{"compound": "TiPt2S6", "space_group": "R-3, rhombohedral", "system": "at a pressure of 1.5 GPa", "method": "r2SCAN+D3(BJ)", "conduction-band effective mass [m_0]": 1.21}
{"compound": "BaMgZn2", "space_group": "R3m", "method": "TM", "mean density of states in a window of roughly ±0.2 eV centred on E_F [states/eV per atom]": 0.751, "Fermi velocity averaged over the Fermi surface [10⁵ m/s]": 3.949}
{"compound": "Y2Pt4In3", "space_group": "P-3m1, trigonal", "method": "HSE06 hybrid DFT", "remark": "doubtful: it includes the strain energy of another functional's geometry", "ΔE_f [eV/atom]": -0.94}
{"compound": "ordered Hf0.5Zr0.5SnS4", "space_group": "P2/m, monoclinic", "system": "[100]–[010] shear strain: +2.25%", "method": "PET-OMat-S+D3(BJ) (machine-learned potential)", "ΔE vs. the undeformed cell [meV per atom]": 1.358, "shear stress [GPa]": 0.869}